Simulation summary

V4CuTe8 (space group F-43m)
functional: PET-OMat-S (machine-learned potential)
mean atomic volume: 25.3 Å³ per atom